DFT-PBEsol gives tetragonal (P42/nmc) HfO2 with Al on 6.25% of the cation sites, Ce on 3.12% of the cation sites and compensating vacancies on 1.56% of the O sites (stress-free, one quasi-random Hf29Al2CeO63 cell) (remark: the same calculation in r2SCAN+rVV10 missed its lab check; the tetragonal cell is distorted, and is tetragonal only on average) an E − E_Pca2_1 of -0.6 meV per formula unit. r²SCAN+rVV10 predicts that monoclinic P21/c HfO2 with 12.5% cation-site Sm doping and 3.12% of O sites vacant for charge compensation (no applied stress, one SQS realization with cell contents Hf28Sm4O62) (remark: not checked against measurements) has an E − E_Pca2_1 of -14.0 meV per formula unit. DFT (LDA) predicts that monoclinic (P21/c) HfO2 with La on 6.25% of the cation sites, Gd on 6.25% of the cation sites and compensating vacancies on 3.12% of the O sites (stress-free, one quasi-random Hf28La2Gd2O62 cell) (remark: not checked against measurements) has an E − E_Pca2_1 of -11.0 meV per formula unit. DFT (LDA) gives the tetragonal P42/nmc phase of HfO2 with 25% Zr on cation sites, the dopants filling neighbouring cation planes one after another, planes normal to the polar phase's b axis (unstrained Hf24Zr8O64 supercell) (remark: the same calculation in r2SCAN+rVV10 missed its lab check) an E − E_Pca2_1 of 53.7 meV per formula unit. HSE06 on r²SCAN+rVV10 geometries predicts that the P21/c monoclinic phase of HfO2 with Al dopants on 6.25% of cation sites and Nb co-dopants on 6.25% (no applied stress, one SQS realization with cell contents Hf28Al2Nb2O64) (remark: not checked against measurements) has an E − E_Pca2_1 of -69.4 meV per formula unit. DFT-PBEsol gives the antipolar Pbca phase of Hf0.5Zr0.5O2 with Mg substituted on 9.38% of the cation sites and 4.69% of the O sites vacant for charge compensation (no applied stress, one SQS realization with cell contents Zr15Hf14Mg3O61) (remark: not checked against measurements) an E − E_Pca2_1 of -13.3 meV per formula unit. DFT-PBEsol predicts that P21/c HfO2 with 3.12% of the cations replaced by Si (no applied stress, one SQS realization with cell contents Hf31SiO64) (remark: not checked against measurements) has an E − E_Pca2_1 of -58.6 meV per formula unit. HSE06 on r²SCAN+rVV10 geometries predicts that P42/nmc tetragonal ZrO2 containing 9.38% cerium on the metal sites (no applied stress, one SQS realization with cell contents Zr29Ce3O64) (remark: the same calculation in r2SCAN+rVV10 missed its lab check) has an E − E_Pca2_1 of 15.6 meV per formula unit.